Computed values

CaZrP2, (11-20) slab, ≈9-Å-thick layer, indices in the ordered crystal's lattice basis; DFT (r2SCAN); conduction band minimum below the vacuum level: 3.9 eV
triclinic Re2SSe2Te (#2), isolated sheet, 2-layer slab; rVV10; conduction band minimum below the vacuum level: 4.2 eV
orthorhombic Ca2CdBi2 (#36), (100)-oriented surface, 4.7 Å thick film; DFT (PBEsol); conduction band minimum below the vacuum level: 3.8 eV
rhombohedral HgAsP (#160), (11-20)-oriented surface, 5.2 Å thick film; HISS+SOC; conduction band minimum below the vacuum level: 3.8 eV
Si4CGe3 (I-42m), (100) surface, 7.9 Å film; r²SCAN+SOC; conduction band minimum below the vacuum level: 4.9 eV
rhombohedral NaF3 (#166), (11-20)-oriented surface, 3.7 Å thick film; DFT (PBEsol); conduction band minimum below the vacuum level: 6.1 eV
tetragonal SrZnAsF (#129), (100)-oriented surface, 6.1 Å thick film; vdW-DF-C09; conduction band minimum below the vacuum level: 2.6 eV
Pb5CdS6 (C2/m), (010) surface, 12.3 Å film; hybrid DFT (HSE06); conduction band minimum below the vacuum level: 3.0 eV
monoclinic Sr2ZnGeN (#11), (010)-oriented surface, 3.8 Å thick film; hybrid DFT (HSE06); conduction band minimum below the vacuum level: 1.7 eV
Ga2Te5 (C2/m), sheet, 1 layer; r²SCAN+D3(BJ); conduction band minimum below the vacuum level: 4.0 eV
Rb3TaSe2Po2 (Fmm2), (110) surface, 8.5 Å film; DFT (PBEsol); conduction band minimum below the vacuum level: 3.1 eV
YWN3 (C2/c), (001) surface, 11.6 Å film; DFT (PBEsol); conduction band minimum below the vacuum level: 4.0 eV
monoclinic Ca2CrSbO6 (#14), (010)-oriented surface, 11.0 Å thick film; hybrid DFT (HSE06); conduction band minimum below the vacuum level: 4.2 eV
tetragonal Sr2Ca2SbBiO (#107), (100)-oriented surface, 9.5 Å thick film; DFT (r2SCAN); conduction band minimum below the vacuum level: 2.4 eV
ScNbO4 (C2/c), (010) surface, 10.5 Å film; DFT (r2SCAN) (remark: doubtful: the cells may differ in a second way, such as a distortion that only some of them made, so their differences needn't come from the stated change); conduction band minimum below the vacuum level: 3.1 eV
monoclinic RbCl2F (#8), (010)-oriented surface, 11.5 Å thick film; HISS; conduction band minimum below the vacuum level: 2.6 eV
tetragonal CsTl2NbTe4 (#121), (100)-oriented surface, 8.2 Å thick film; optB88-vdW; conduction band minimum below the vacuum level: 3.9 eV
HgZn3Te4 (Cm), (010) surface, 10.9 Å film; PBEsol+D3(BJ); conduction band minimum below the vacuum level: 3.7 eV
scheelite-type RbO4I, (100)-oriented surface, 9.0 Å thick film; DFT (PBEsol); conduction band minimum below the vacuum level: 5.3 eV
orthorhombic calcium zirconium oxide, (001)-oriented surface, 5.6 Å thick film; HSE03; conduction band minimum below the vacuum level: 1.9 eV
orthorhombic MgHg2Se3 (#44), (100)-oriented surface, 10.8 Å thick film; DFT (r2SCAN); conduction band minimum below the vacuum level: 4.5 eV
orthorhombic Ga2AlP2Sb (#44), (100)-oriented surface, 8.0 Å thick film; DFT (PBEsol); conduction band minimum below the vacuum level: 4.2 eV
monoclinic InGaTe3 (#9), (010)-oriented surface, 19.2 Å thick film; hybrid DFT (HSE06); conduction band minimum below the vacuum level: 4.1 eV
monoclinic Li4SeO5 (#15), (001)-oriented surface, 11.6 Å thick film; TASK; conduction band minimum below the vacuum level: 1.1 eV
KNaPH (P3m1), (11-20) surface, 12.4 Å film; DFT (r2SCAN); conduction band minimum below the vacuum level: 1.4 eV
CuC4N2H4Cl2, neutral Va_Cl defect in a sheet, 26 atoms/cell; PBEsol+SOC (remark: doubtful); conduction band minimum below the vacuum level: 4.0 eV
monoclinic SnGeS2Se2 (#8), isolated sheet, 4-layer slab; r²SCAN+D3(BJ) (remark: doubtful); conduction band minimum below the vacuum level: 5.4 eV
TiGeN2O (Cc), (010) surface, 6.0 Å film; DFT (r2SCAN); conduction band minimum below the vacuum level: 3.3 eV
orthorhombic Ag2SnSe3 (#44), (010)-oriented surface, 18.9 Å thick film; hybrid DFT (HSE06) (remark: doubtful); conduction band minimum below the vacuum level: 5.2 eV
rhombohedral MgZn4S3Te2 (#160), (11-20)-oriented surface, 8.0 Å thick film; HSE03; conduction band minimum below the vacuum level: 3.3 eV
InGa4N2As3 (R3m), (11-20) surface, 7.4 Å film; DFT (r2SCAN); conduction band minimum below the vacuum level: 3.8 eV
trigonal MgCd3Se3Te (#156), (11-20)-oriented surface, 8.7 Å thick film; hybrid DFT (HSE06); conduction band minimum below the vacuum level: 3.7 eV